crystal	space group	method	formation energy [eV per atom]
TiTaC	P21/m	r2SCAN	-0.70
hexagonal ZnBaLi4	P-6m2, No. 187	r2SCAN	-0.05